- Sr2CaCu2O4Cl2 [I4/mmm]: DFT-r2SCAN nearest-neighbour bond length d(Cu–O) 1.95 Å, nearest-neighbour bond length d(Ca–O) 2.50 Å, nearest-neighbour bond length d(Sr–O) 2.59 Å, nearest-neighbour bond length d(Cu–Cl) 2.97 Å
- SrScCmO4 [Cmc21, no. 36]: DFT-r2SCAN nearest-neighbour bond length d(Sc–O) 2.03 Å, nearest-neighbour distance d(Cm–O) 2.24 Å, nearest-neighbour bond length d(Sr–O) 2.35 Å
- Ca2 I1 K1 O6 [Pmn21, no. 31]: DFT-r2SCAN nearest-neighbour bond length d(I–O) 1.86 Å, nearest-neighbour bond length d(Ca–O) 2.32 Å, nearest-neighbour bond length d(K–O) 2.43 Å
- Cl6 K2 La1 Rb1 [R3, no. 146]: r²SCAN+rVV10 nearest-neighbour bond length d(La–Cl) 2.80 Å, nearest-neighbour bond length d(K–Cl) 3.05 Å, nearest-neighbour bond length d(Rb–Cl) 3.17 Å
- As1 Ni2 Te2 [P63/mmc, no. 194]: r²SCAN+rVV10 distance between nearest nickel atoms 2.46 Å, nearest-neighbour bond length d(Ni–As) 2.48 Å, nearest-neighbour bond length d(Ni–Te) 2.52 Å
- Bi1 Cl6 Cs3 [C2/c, no. 15]: r²SCAN+rVV10 nearest-neighbour bond length d(Bi–Cl) 2.69 Å, nearest-neighbour bond length d(Cs–Cl) 3.34 Å
- Mn3 Se6 Ti1 [R3, no. 146]: DFT-r2SCAN nearest-neighbour bond length d(Ti–Se) 2.54 Å, nearest-neighbour bond length d(Mn–Se) 2.56 Å
- AsTe [I4/mmm]: r²SCAN+rVV10 distance between nearest arsenic atoms 2.46 Å, nearest-neighbour bond length d(As–Te) 2.97 Å
- Pr5Sn4 [Pnma]: DFT-r2SCAN distance between nearest tin atoms 3.01 Å, nearest-neighbour bond length d(Pr–Sn) 3.18 Å
- Cl4 Mg1 Na1 Rb1 [P21/m, no. 11]: r²SCAN+rVV10 nearest-neighbour bond length d(Mg–Cl) 2.30 Å, nearest-neighbour bond length d(Na–Cl) 2.77 Å, nearest-neighbour bond length d(Rb–Cl) 3.14 Å
- ordered Hf0.5Ti0.5Si2 [Amm2, no. 38]: DFT-r2SCAN distance between nearest silicon atoms 2.38 Å, nearest-neighbour bond length d(Ti–Si) 2.61 Å, nearest-neighbour bond length d(Hf–Si) 2.67 Å
- V4P3 [C2/m]: DFT-r2SCAN nearest-neighbour bond length d(V–P) 2.34 Å